TPSS gives Sc2Ag (space group I4/mmm) a volume of 21.6 Å³ per atom. r²SCAN gives Ca2CdPBi (space group Cmc21) a volume of 27.1 Å³ per atom. r²SCAN gives ScNi₂Pt₂Au (space group Imm2, orthorhombic) ((001) in-plane biaxial strain of +0.8%) a volume of 15.1 Å³ per atom. HSE06 gives Rh₂NiAl₄ (space group R-3m, rhombohedral) ((0001) in-plane biaxial strain of -1.5%) a volume of 13.8 Å³ per atom.